{"formula": "Si(111) with every atop Si site capped by one H atom", "case": "ordered monolayer of the alkene C8H3F5 (Si-H* + R-CH=CH2 → Si-CH2CH2R*, R = pentafluorophenyl), 2.61 molecules per nm², 1 per cell", "xc": "optB88-vdW on rev-vdW-DF2 geometries", "remark": "not checked against measurements", "per-molecule reaction energy ΔEr (from the uncoated surface and gaseous reactant, ΔEr < 0 favorable) [eV]": -1.75}
{"formula": "uncoated TiN(100) substrate", "case": "ordered monolayer of C6H6O (R-OH → RO* + ½ H2, R = phenyl), 3.2 molecules per nm², 2 per cell", "xc": "optB88-vdW on rev-vdW-DF2 geometries", "remark": "not checked against measurements; a ring has leant over, and binds through its carbons", "per-molecule reaction energy ΔEr (from the uncoated surface and gaseous reactant, ΔEr < 0 favorable) [eV]": -2.05}
{"formula": "bare RuO2(110)", "case": "ordered monolayer of the phosphonic acid C6H7O3P (R-PO(OH)2 → RPO3H* + H*, R = phenyl, H* on a surface anion), 2.55 molecules per nm², 1 per cell", "xc": "r2SCAN+rVV10 on rev-vdW-DF2 geometries", "remark": "not checked against measurements; r2SCAN+rVV10's magnetism here may be an artefact; without spin, though the layer may be magnetic", "per-molecule reaction energy ΔEr (from the uncoated surface and gaseous reactant, ΔEr < 0 favorable) [eV]": -4.10}
{"formula": "Ge(111) with every atop Ge site capped by one H atom", "case": "ordered monolayer of the alkyne C8H6 (Ge-H* + R-C≡CH → Ge-CH=CHR*, R = phenyl), 4.81 molecules per nm², 2 per cell", "xc": "r2SCAN+rVV10 on rev-vdW-DF2 geometries", "remark": "not checked against measurements", "per-molecule reaction energy ΔEr (from the uncoated surface and gaseous reactant, ΔEr < 0 favorable) [eV]": -2.36}
{"formula": "uncoated GaN(101̄0) substrate", "case": "ordered monolayer of the carboxylic acid C7H5F9O2 (R-COOH → RCOO* + H*, R = 1H,1H,2H,2H-perfluorohexyl, H* on a surface anion), 3.04 molecules per nm², 1 per cell", "xc": "BEEF-vdW on rev-vdW-DF2 geometries", "remark": "not checked against measurements", "per-molecule reaction energy ΔEr (from the uncoated surface and gaseous reactant, ΔEr < 0 favorable) [eV]": -3.77}
{"formula": "bare Ir(111) surface", "case": "ordered monolayer of the thiol C2H6S (R-SH → RS* + ½ H2, R = ethyl), 5.24 molecules per nm², 1 per cell", "xc": "optB88-vdW on rev-vdW-DF2 geometries", "remark": "not checked against measurements; a thicker slab probably binds a little more strongly", "per-molecule reaction energy ΔEr (from the uncoated surface and gaseous reactant, ΔEr < 0 favorable) [eV]": -1.70}
{"formula": "bare rutile GeO2(110)", "case": "ordered monolayer of the alcohol C12H26O (R-OH → RO* + H*, R = dodecyl, H* on a surface anion), 3.74 molecules per nm², 2 per cell", "xc": "rev-vdW-DF2", "remark": "not checked against measurements; sensitive to the slab's thickness; protons moved, so the layer isn't quite the equation's product", "per-molecule reaction energy ΔEr (from the uncoated surface and gaseous reactant, ΔEr < 0 favorable) [eV]": -2.38, "monolayer formation energy per unit area from the uncoated surface and the gas (negative if favourable) [eV/nm²]": -8.9}
{"formula": "bare Mo(110)", "case": "ordered monolayer of the carboxylic acid C8H8O2 (R-COOH → RCOO* + ½ H2, R = benzyl), 3.58 molecules per nm², 1 per cell", "xc": "r2SCAN+rVV10 on rev-vdW-DF2 geometries", "remark": "not checked against measurements; a carboxylate has bent over, and binds through its carbon too", "per-molecule reaction energy ΔEr (from the uncoated surface and gaseous reactant, ΔEr < 0 favorable) [eV]": -2.93}
{"formula": "alpha-phase Al₂O₃ with a clean exposed (0001) plane", "case": "ordered monolayer of the phosphonic acid C6H2F5O3P (R-PO(OH)2 → RPO3H* + H*, R = pentafluorophenyl, H* on a surface anion), 2.04 molecules per nm², 2 per cell", "xc": "BEEF-vdW on rev-vdW-DF2 geometries", "remark": "not checked against measurements; protons moved, so the layer isn't quite the equation's product; includes a rearrangement of the surface", "per-molecule reaction energy ΔEr (from the uncoated surface and gaseous reactant, ΔEr < 0 favorable) [eV]": -4.23}
{"formula": "silanol-terminated alpha-quartz SiO₂(0001) (9.7 OH nm⁻², all geminal)", "case": "ordered monolayer of the aminosilane C10H16F9NSi (O-H* + R-SiMe2(NMe2) → O-SiMe2R* + HNMe2, R = 1H,1H,2H,2H-perfluorohexyl), 3.25 molecules per nm², 2 per cell", "xc": "BEEF-vdW on rev-vdW-DF2 geometries", "remark": "not checked against measurements", "per-molecule reaction energy ΔEr (from the uncoated surface and gaseous reactant, ΔEr < 0 favorable) [eV]": -0.05}
{"formula": "bare tetragonal SrTiO3(001), SrO-ended", "case": "ordered monolayer of the sulfonic acid C6H6O3S (R-SO3H → RSO3* + H*, R = phenyl, H* on a surface anion), 2.2 molecules per nm², 2 per cell", "xc": "rev-vdW-DF2", "remark": "not checked against measurements", "per-molecule reaction energy ΔEr (from the uncoated surface and gaseous reactant, ΔEr < 0 favorable) [eV]": -3.19, "monolayer formation energy per unit area from the uncoated surface and the gas (negative if favourable) [eV/nm²]": -7.0}
{"formula": "bare Pt(111) surface", "case": "ordered monolayer of the phosphonic acid C8H19O3P (R-PO(OH)2 → RPO3H* + ½ H2, R = octyl), 4.28 molecules per nm², 2 per cell", "xc": "BEEF-vdW on rev-vdW-DF2 geometries", "remark": "not checked against measurements; includes a rearrangement of the surface", "per-molecule reaction energy ΔEr (from the uncoated surface and gaseous reactant, ΔEr < 0 favorable) [eV]": -0.74}
{"formula": "uncoated AlN(101̄0) substrate", "case": "ordered monolayer of the phosphonic acid C11H23O3P (R-PO(OH)2 → RPO3H* + H*, R = undec-10-enyl, H* on a surface anion), 2.59 molecules per nm², 2 per cell", "xc": "optB88-vdW on rev-vdW-DF2 geometries", "remark": "not checked against measurements; protons moved, so the layer isn't quite the equation's product", "per-molecule reaction energy ΔEr (from the uncoated surface and gaseous reactant, ΔEr < 0 favorable) [eV]": -7.72}
{"formula": "bare Ta(110) surface", "case": "ordered monolayer of the thiol C18H38S (R-SH → RS* + ½ H2, R = octadecyl), 3.72 molecules per nm², 2 per cell", "xc": "rev-vdW-DF2", "remark": "not checked against measurements", "per-molecule reaction energy ΔEr (from the uncoated surface and gaseous reactant, ΔEr < 0 favorable) [eV]": -4.30, "monolayer formation energy per unit area from the uncoated surface and the gas (negative if favourable) [eV/nm²]": -16.0, "surface work function prior to functionalisation [eV]": 4.99}
{"formula": "bare RuAl(110)", "case": "ordered monolayer of the phosphonic acid C12H27O3P (R-PO(OH)2 → RPO3H* + ½ H2, R = dodecyl), 3.19 molecules per nm², 2 per cell", "xc": "rev-vdW-DF2", "remark": "not checked against measurements; r2SCAN+rVV10's magnetism here may be an artefact", "per-molecule reaction energy ΔEr (from the uncoated surface and gaseous reactant, ΔEr < 0 favorable) [eV]": -2.91, "monolayer formation energy per unit area from the uncoated surface and the gas (negative if favourable) [eV/nm²]": -9.3, "surface work function prior to functionalisation [eV]": 4.97}
{"formula": "bare Ni(111) surface", "case": "ordered monolayer of the amine C10H6F17N (R-NH2 → RNH2*, R = 1H,1H,2H,2H-perfluorodecyl), 2.75 molecules per nm², 1 per cell", "xc": "BEEF-vdW on rev-vdW-DF2 geometries", "remark": "not checked against measurements", "per-molecule reaction energy ΔEr (from the uncoated surface and gaseous reactant, ΔEr < 0 favorable) [eV]": -1.50, "surface work function prior to functionalisation [eV]": 5.28}
{"formula": "bare Nb(110) surface", "case": "ordered monolayer of the phosphonic acid C18H39O3P (R-PO(OH)2 → RPO3H* + ½ H2, R = octadecyl), 4.34 molecules per nm², 1 per cell", "xc": "rev-vdW-DF2", "remark": "not checked against measurements", "per-molecule reaction energy ΔEr (from the uncoated surface and gaseous reactant, ΔEr < 0 favorable) [eV]": -4.48, "monolayer formation energy per unit area from the uncoated surface and the gas (negative if favourable) [eV/nm²]": -19.5, "surface work function prior to functionalisation [eV]": 4.68}
{"formula": "bare W(110) surface", "case": "ordered monolayer of the sulfonic acid C18H38O3S (R-SO3H → RSO3* + ½ H2, R = octadecyl), 4.72 molecules per nm², 1 per cell", "xc": "BEEF-vdW on rev-vdW-DF2 geometries", "remark": "not checked against measurements", "per-molecule reaction energy ΔEr (from the uncoated surface and gaseous reactant, ΔEr < 0 favorable) [eV]": -3.30, "surface work function prior to functionalisation [eV]": 5.07}
{"formula": "uncoated NiAl(110) substrate", "case": "ordered monolayer of the thiol C7H8S (R-SH → RS* + ½ H2, R = benzyl), 3.46 molecules per nm², 2 per cell", "xc": "r2SCAN+rVV10 on rev-vdW-DF2 geometries", "remark": "not checked against measurements", "per-molecule reaction energy ΔEr (from the uncoated surface and gaseous reactant, ΔEr < 0 favorable) [eV]": -1.63, "surface work function prior to functionalisation [eV]": 4.86}
{"formula": "bare Ru(101̄0) surface", "case": "ordered monolayer of the amine C12H27N (R-NH2 → RNH2*, R = dodecyl), 4.36 molecules per nm², 1 per cell", "xc": "BEEF-vdW on rev-vdW-DF2 geometries", "remark": "not checked against measurements", "per-molecule reaction energy ΔEr (from the uncoated surface and gaseous reactant, ΔEr < 0 favorable) [eV]": -1.65, "surface work function prior to functionalisation [eV]": 4.97}
{"formula": "bare Re(0001) surface", "case": "ordered monolayer of the carboxylic acid C13H26O2 (R-COOH → RCOO* + ½ H2, R = dodecyl), 4.36 molecules per nm², 2 per cell", "xc": "BEEF-vdW on rev-vdW-DF2 geometries", "remark": "not checked against measurements", "per-molecule reaction energy ΔEr (from the uncoated surface and gaseous reactant, ΔEr < 0 favorable) [eV]": -1.88, "surface work function prior to functionalisation [eV]": 5.24}
{"formula": "bare Rh(111)", "case": "ordered monolayer of the carboxylic acid C12H24O2 (R-COOH → RCOO* + ½ H2, R = undecyl), 5.36 molecules per nm², 1 per cell", "xc": "optB88-vdW on rev-vdW-DF2 geometries", "remark": "not checked against measurements", "per-molecule reaction energy ΔEr (from the uncoated surface and gaseous reactant, ΔEr < 0 favorable) [eV]": -2.13}
{"formula": "bare SnO₂(110) in the rutile structure", "case": "ordered monolayer of the phosphonic acid C6H6F9O3P (R-PO(OH)2 → RPO3H* + H*, R = 1H,1H,2H,2H-perfluorohexyl, H* on a surface anion), 1.86 molecules per nm², 2 per cell", "xc": "optB88-vdW on rev-vdW-DF2 geometries", "remark": "not checked against measurements; sensitive to the slab's thickness; protons moved, so the layer isn't quite the equation's product", "per-molecule reaction energy ΔEr (from the uncoated surface and gaseous reactant, ΔEr < 0 favorable) [eV]": -4.66}
{"formula": "adsorbate-free wurtzite-structure ZnO(101̄0)", "case": "ordered monolayer of the thiol C11H24OS (R-SH → RS* + H*, R = 11-hydroxyundecyl, H* on a surface anion), 2.98 molecules per nm², 1 per cell", "xc": "BEEF-vdW on rev-vdW-DF2 geometries", "remark": "not checked against measurements", "per-molecule reaction energy ΔEr (from the uncoated surface and gaseous reactant, ΔEr < 0 favorable) [eV]": -2.43}